DFT results

The (11-20) facet of aluminum nitride (AlN) (film thickness 11.0 Å) was studied in PBEsol (remark: doubtful: it includes the strain energy of another functional's geometry), where its specific surface energy equals 2.37 J/m2. Within PBE, the (001) facet of silver rhenium oxide (AgReO4) (I4_1/a, #88) (film thickness 5.8 Å) is found to have a specific surface energy of 0.13 J/m2. Within PET-OMat-S (machine-learned potential), the (010) facet of Ba-Bi compound Ba2Bi3 (Immm, #71) (film thickness 7.8 Å) is found to have a specific surface energy of 0.37 J/m2. Within LDA (VWN), the (010) surface of TiSi (Cmmm) (10.3 Å film) (remark: doubtful: it includes the strain energy of another functional's geometry) is found to have a specific surface energy of 1.54 J/m2.